{"compound": "Sn3Se5S", "system": "two-dimensional crystal", "method": "DFT (PBEsol)", "E_form [eV/atom]": -0.34}
{"compound": "ordered YSc0.5Al0.5N2", "space_group": "P2/m", "method": "PW91", "remark": "doubtful: it includes the strain energy of another functional's geometry", "E_form [eV/atom]": -1.51}